DFT-HSE06 gives ordered Ge0.8Sn0.2Se0.6Te0.4 [R3m] a computed energy gap of 0.61 eV.

DFT-r2SCAN gives CsClF2 [C2/m] a heat of formation of -1.83 eV/atom.

HISS predicts that Ti3Zn2Ga [P4/mmm] (remark: without LO-TO splitting) has a maximum zone-center phonon frequency (no LO-TO splitting) of 257 cm-1.

DFT-r2SCAN predicts that Ir2RhCu [P4mm] has an electron-phonon resistivity at 300 K of 7.0 micro-ohm cm.

DFT-r2SCAN gives NaAg3ZrSe4 [P-43m] a min. optical phonon freq. at Γ (imag. as negative) of 34.13 cm-1, a relative permittivity εr (electronic contribution, averaged over directions) of 5.224, a polarization-averaged long-wavelength refractive index of 2.286 and a double refraction (ne − no) of 0.000.

DFT-r2SCAN gives ordered CdS0.4Te0.6 [Imm2] a unit cell dimension a of 4.443 angstrom, a b lattice parameter of 22.35 angstrom, a cell parameter along the c axis of 6.223 angstrom, a mass per unit volume of 5.423 g/cm^3 and a mean NN distance of 2.663 angstrom.

DFT-PBEsol gives ordered MnAlSi0.5Ge0.5 [Imma] a volume per atom of 14.0 Å³ per atom.

DFT-PBEsol predicts that AgBTe2 [C2/m] has a computed energy gap of 0.00 eV.

DFT-PBEsol gives TiTaAl6 [C2/m] a D(E) averaged from about 0.2 eV below to about 0.2 eV above EF of 0.314 states/eV per atom, a Voigt–Reuss–Hill shear modulus of 101.4 GPa, a Young's modulus (Voigt–Reuss–Hill average) of 239.4 GPa, a νH of 0.181, a longitudinal wave speed cL in a polycrystal of 7.068 km s⁻¹ and a polycrystalline transverse sound velocity of 4.412 km s⁻¹.

DFT-HSE06 gives LuInSe2 [Amm2] a heat of formation of -1.22 eV/atom.

DFT-r2SCAN predicts that Sc3CuGa5 [P-62m] has a heat of formation of -0.64 eV/atom.

DFT-r2SCAN gives CaHfGeO5 [C2/c] (+2% equibiaxial strain in (001)) a volume per atom of 13.6 Å³ per atom.

GW (G₀W₀@r2SCAN) gives KRbLaYTe2S2 [P2/m] a computed energy gap of 3.01 eV.

LDA (VWN) predicts that TaRuRhCu [Pmmm] has a D(E) averaged from about 0.2 eV below to about 0.2 eV above EF of 0.927 states/eV per atom and an average vF of 2.718 10⁵ m/s.

DFT-r2SCAN predicts that Pb2CaSbBr2Cl [P4/mmm] (remark: without LO-TO splitting) has a maximum zone-center phonon frequency (no LO-TO splitting) of 192 cm-1.

HSE12s predicts that iron thiogallate [P-42m] (using the FeGa2Se4 cell parameters) has a maximum site-projected spin moment of 3.665 μB.

DFT-HSE06 gives Zr2PdAl2 [P4/mbm] a D(E) averaged from about 0.2 eV below to about 0.2 eV above EF of 0.271 states/eV per atom.

PET-MAD-S 1.6 (machine-learned potential) gives Al4PAs3 [Pmm2] a min. optical phonon freq. at Γ (imag. as negative) of 89.41 cm-1, a mean phonon thermal conductivity κph at a temperature of 300 K of 55.46 W/mK and a Tr(κL)/3 at 300 K with zero isotopic mass variance of 55.46 W/mK.

DFT-r2SCAN gives Sc4InN2S [P-6m2] (using the Sc4InC2S cell parameters) a phonon-limited in-plane resistivity ρab at 300 K of 27.10 micro-ohm cm, a phonon-induced electrical resistivity in the c direction at 300 K of 395.9 micro-ohm cm, an electron-phonon coupling constant λ of 0.423 and an electron MFP at 300 K of 4.615 nm.

mBEEF gives Sr2IrH5 [I4mm] (ε_[001] = +3.6%, uniaxial) a volume per atom of 14.5 Å³ per atom.

r2SCAN+D3(BJ) predicts that CdNSe2S [P-1] has a mass per unit volume of 5.245 g/cm^3, a mean NN distance of 1.950 angstrom, a unit cell dimension a of 5.959 angstrom, a b lattice parameter of 5.981 angstrom, a cell parameter along the c axis of 7.308 angstrom and a ⟨dNN⟩ for Se of 1.876 angstrom.

PET-OMat-S (machine-learned potential) gives TaRu3Si2 [P4/mmm] a min. optical phonon freq. at Γ (imag. as negative) of 48.89 cm-1.

DFT (LDA) predicts that ordered In0.25Ga0.75P0.25As0.75 [Amm2] (remark: doubtful: it includes the strain energy of another functional's geometry) has a heat of formation of -0.27 eV/atom.

DFT-PBEsol gives ordered GaP0.4As0.6 [C2] an electron band mass of 0.06 m_0.